First-principles data

When the [Si(C₃H₂O₄)₂(OH)(H₂O)]⁻ anion in water (octahedral, singlet, ligand bound by 4 carboxyl O; ligand, in any protonation state: malonate) is calculated with ωB97M-V/SMD//B3LYP-D4 with no outer waters, the ε_HOMO is -10.237 eV, the lowest unoccupied molecular orbital (LUMO) energy (state may be diffuse) is 0.779 eV, the implicit-solvent free energy of solvation is -283.0 kJ mol⁻¹ and the dipole moment relative to the centre of mass is 6.69 D.
We ran HSE06 on a Nᵢ center in trigonal tellurium (P3₁21, #152) (remark: an unsure finite-size correction; a lower state may be missing; spin-orbit coupling matters here, and is left out; this method missed its lab check) and found that its transition level ε(0/-1) measured from the VBM is 0.27 eV and its transition level ε(0/-1) measured down from the CBM is 0.45 eV.
We ran HSE06-D3(BJ)//r²SCAN+rVV10 on a neutral Mg atom on In's site in InN (0001) surface, 2×2, In adatoms, otherwise adsorbate-free (slab model with a 1.30 nm² lateral cell) (remark: r2SCAN+rVV10 missed its lab check; the polar slab has an unscreened field) and found that its segregation energy from the fifth atomic layer to an adatom's place (negative if favourable) is 1.36 eV, its segregation energy from the fifth atomic layer to the top atomic layer (a threefold site) (negative if favourable) is -0.46 eV and its relative energy of the impurity in the third vs. the fifth atomic layer (negative if the third is more stable) is -0.20 eV.
When a Ga atom (bonded to 5 O at 1.85 to 2.05 Å) in a-In–Ga–Zn–O with cation ratio In:Ga:Zn = 1:2:1 (defect-free quenched configuration #4) is calculated with HSE06 on r²SCAN geometries (remark: such values missed their lab check; a learned potential made the glass), the ⁷¹Ga NMR quadrupolar coupling parameter C_Q is 17.0 MHz.
We ran DD-PBE0 on H interstitial in an amorphous Ga-Zn mixed oxide (Ga:Zn = 1:2 by moles of metal) (156-atom supercell, sample 5) (remark: a learned potential made the glass; not checked against measurements) and found that its +1/-1 charge-state transition level measured downward from the CBM (each charge at its preferred site, non-hydride configurations excluded at -1) is 0.35 eV and its Ec − E(+1/-1), lowest-energy site for each charge state is 0.44 eV.
We ran r²SCAN on a freestanding 2.2-nm-thick (111)-oriented thin film of Rh (rhodium) (Fm-3m, #225) (thickness 10 ML, temperature 300 K, current direction [10-1]) (remark: not checked against measurements; magnetic here, unlike the bulk, perhaps spuriously; functionals differ widely on its moments) and found that its width-normalised Sharvin conductance GSh/W is 52.4 G₀/nm, its G_ballistic/A is 1.85 ×10¹⁵ S/m², its ratio of ballistic conductance per cross-sectional area to that of the bulk is 0.798, its conductivity ratio σ/σ_bulk assuming equal, constant relaxation times is 0.630 and its fraction of the ballistic conductance carried by the more conductive spin channel is 50 %.
We ran RPBE//rev-vdW-DF2 on Al(C₂H₅)I₂ adsorbed on Al₃Sc(111) exposing both Al and Sc atoms (remark: the same calculation in rev-vdW-DF2 missed its lab check on binding energies; some starts fell apart, so it may be short-lived) and found that its Gibbs free energy change on adsorption (harmonic) at 200 °C and 10 Pa is 0.30 eV, its Gibbs free energy change on adsorption (harmonic) at 300 °C and 10 Pa is 0.58 eV and its Gibbs free energy change on adsorption (harmonic) at 400 °C and 10 Pa is 0.86 eV.
When a single Mg atom inserted into an amorphous SiCN:H network with 39 at.% H (EF = E_CBM − Eg/2) is calculated with r²SCAN+rVV10 on r²SCAN geometries (remark: not checked against measurements; the glass is a bond-switching model; no lower charge was tried), the energetically favoured charge state is 0.00 e.
We ran r²SCAN on a Zn atom (bonded to 4 O; 2.29 Å from the defect) at interstitial H (charge -1; as H on metal; nearest metals In at 1.8 Å, Zn at 2.3 Å, Zn at 2.7 Å, Zn at 2.9 Å and Zn at 3.0 Å) in amorphous In-Zn oxide (In:Zn = 1:1) (remark: such values missed their lab check; a learned potential made the glass; usually not the lowest form at this charge; includes a lasting rearrangement of the glass) and found that its ⁶⁷Zn quadrupolar coupling constant C_Q is 30.0 MHz and its quadrupole asymmetry parameter η is 0.69.
When the reaction O-[C3H9Si]* + MoO2Cl2 → O-MoO2Cl* + [C3H9Si]Cl at a full inhibitor layer of (dimethylamino)trimethylsilane (bound by SiMe3(NMe2) + H* → SiC3H9* + C2H7N; 2.8 per nm²), less one molecule per cell, on OH-terminated amorphous SiO₂ (4.1 OH nm⁻²) (1.45 nm² of surface per supercell) is calculated with ωB97M-V//r²SCAN+rVV10 (remark: not checked against measurements; one patch of a glass that a learned potential made; the slab has a lower form), the apparent activation energy relative to the separated reactants is 0.82 eV, the energy barrier with respect to the adsorbed state is 1.32 eV, the E(adsorbed products) − E(separated reactants) is -0.49 eV and the reaction energy from the separated reactants to the separated products is 0.23 eV.
We ran r²SCAN+rVV10 on RuO4 adsorbed on a full inhibitor layer of N,N-dimethylaniline (bound by PhNMe2 → C8H10N* + ½ H2; 1.9 per nm²) on bare (0001) face of ruthenium (1.57 nm² of surface per supercell) and found that its minimum O(molecule)–Ru(surface) distance is 1.97 angstrom, its vertical distance of the precursor's Ru above the undisturbed layer's highest heavy atom is 0.4 angstrom and its net Bader charge on the adsorbed molecule is -1.22 e.
We ran rev-vdW-DF2 on Cu occupying a single Ru vacancy in CsCl-type RuSi, 0.2 Å below the mixed Ru–Si termination of the (110) surface and found that its height h of Cu above the top atoms of the bare surface is -0.09 angstrom, its deviation of the copper atom from the regular lattice position is 0.08 angstrom, its nearest-neighbor Cu–Si distance is 2.53 angstrom, its nearest-neighbor Cu–Ru distance is 2.88 angstrom, its AIM atomic charge q_Cu is 0.01 e and its largest host-lattice atomic displacement u_max is 0.10 angstrom.